First-principles data

formula; space group; case; method; result
CuZn10Ga3Al4V6N24; P1; substitutional Li impurity at the Zn site; the study of a defect (r2SCAN, against HSE06's band edges, with one trapped carrier's self-interaction removed); energy of formation of the defect with the Fermi energy at the gap centre, in the growth limit that favours it 0.36 eV
TlAsO4; Cmcm; -; r2SCAN+rVV10; "elastic shear modulus 30 GPa; modulus of elasticity 76 GPa"